Computed values

NbTaC₂ (P3̄m1, no. 164) by DFT (PBEsol) => compression modulus 302 GPa